| Crystal | Space group | System | Method | Remark | Result |
|---|---|---|---|---|---|
| cesium strontium manganese bromide Cs2SrMnBr6 | P-3m1, no. 164 | (10-10) slab, 20.0 Å thick film | PBEsol | - | conduction band minimum below the vacuum level 2.91 eV |
| Hf3ZrFe4Cu2 | P1 | - | HSE06 | doubtful: it includes the strain energy of another functional's geometry | formation energy from the elements 0.48 eV atom⁻¹ |